Simulation summary

Calculations on Ta2NbGaN (Cmc21) with r2SCAN+SOC yield an electronic density of states near the Fermi level (within about 0.4 eV) of 0.399 states/eV per atom.
Calculations on a gold dopant on a titanium site (Au_Ti) in B2 RuTi (1 in every 16 substituted) with r2SCAN yield an electronic density of states near the Fermi level (within about 0.4 eV) of 0.349 states/eV per atom.
With HSE12, we obtain for orthorhombic Si4C3Ge (Pmc21, #26) a calculated smallest direct gap of 1.566 eV.
With PBEsol, we obtain for the (101) facet of tetragonal PrCo2B2 (praseodymium cobalt boride) (I4/mmm, #139) (13.2 Å thick) a workfunction of 4.7 eV.
Calculations on C15 Pt2Pu with vdW-DF2 yield an electronic density of states near the Fermi level (within about 0.4 eV) of 2.065 states/eV per atom, a spin polarisation of the electronic states near the Fermi level of 77.18 % and a maximum local spin moment of 5.202 μ_B.
Calculations on the (100) facet of tetragonal TaAsO5 (P4/n, #85) (10.0 Å thick) with r2SCAN yield an EA of 5.2 eV.
Calculations on the (110) facet of tetragonal Sc4TiIr5 intermetallic (P4/mmm, #123) (8.7 Å thick) with MS-B86bl (remark: doubtful: it includes the strain energy of another functional's geometry) yield a surface formation energy of 2.0 J m-2.
With PBEsol, we obtain for Li3NbO4 (Pmn21) a frequency of the lowest Γ-point optical mode (negative values denote imaginary frequencies) of 111.6 cm⁻¹.
With LDA, we obtain for the (100) facet of tetragonal Ba2HfSe4 (barium hafnium selenide) (I4/mmm, #139) (12.8 Å thick) an EA of 4.0 eV.
With r2SCAN+D3(BJ)-ATM, we obtain for a neutral mercury-on-sulfur antisite (Hg_S) (site 5 of 6) in trigonal Cd4HgZnS6 (cadmium mercury zinc sulfide) (P3m1, #156) (supercell of 36 atoms) (remark: doubtful: the moment doesn't fit the electron count, so bands are partly filled on this k-mesh) a calculated width of the largest electronic gap close to EF of 0.808 eV and a calculated gap between the highest occupied and lowest unoccupied levels of 0.000 eV.
With HSE06, we obtain for a titanium dopant on a scandium site (Ti_Sc) (next to 6 Cl) in rhombohedral Sc7BCl12 (R-3, #148) (1 in every 14 substituted) (remark: doubtful: it includes the strain energy of another functional's geometry) an energy of substitution of -0.2 eV.
Calculations on Sn substituting for Sb (site 1 of 2) in Sc4Sb3Se (Cmmm) (1 in 12) with HSE06 yield an energy of substitution of 0.9 eV.
Calculations on the (110) surface of Co2ZnSi (Fm-3m) (3.9 Å film) with PBEsol+DMFT yield a calculated VBM–CBM gap of 0.0 eV.
With PBEsol, we obtain for orthorhombic Au3Sb2 (gold antimonide) (Ibam, #72) an electronic density of states near the Fermi level (within about 0.4 eV) of 0.412 states/eV per atom.
Calculations on the (0001) surface of TaMo6 (R-3m) (6.4 Å film) with PET-MAD-S 1.6 (machine-learned potential) yield a surface formation energy of 3.4 J m-2.
Calculations on the (010) surface of TaNbMnB4 (Imm2) (6.4 Å film) with HSE06 (remark: doubtful: it includes the strain energy of another functional's geometry) yield a surface formation energy of 3.6 J m-2.